Calculated properties

r2SCAN predicts that Ba2CdRuO6 (C2/m) has a calculated E_gap of 0.0 eV.
HSE06 gives Al2AsP (I-42d) a calculated E_gap of 2.1 eV.
HSE06 with spin-orbit coupling gives Zr2CuSb3 (P-4m2) a calculated E_gap of 0.0 eV.
HSE06 gives RbMgI3 (P63/mmc) a calculated E_gap of 3.8 eV.
HSE06 predicts that Sb4S5Cl2 (Pnma) has a calculated E_gap of 2.4 eV.
r2SCAN gives WCoB (Pnma) a calculated E_gap of 0.0 eV.
HSE06 predicts that KSbTeO6 (Imma) has a calculated E_gap of 2.9 eV.
r2SCAN+U gives Ca6Co3FeO12 (C2) a calculated E_gap of 1.5 eV.
Measurements on ThC (Fm-3m) find a band gap of 0 eV (a metal, no gap). r2SCAN predicts that B1 thorium monocarbide (without spin polarization) has a calculated E_gap of 0.0 eV.
r2SCAN predicts that Cs2As3 (Fmmm) has a calculated E_gap of 0.7 eV.
r2SCAN predicts that PrAu2Al (Pnma) (remark: 4f levels left out) has a calculated E_gap of 0.0 eV.
r2SCAN+U predicts that scheelite-type barium tungstate (I41/a) has a calculated E_gap of 5.3 eV.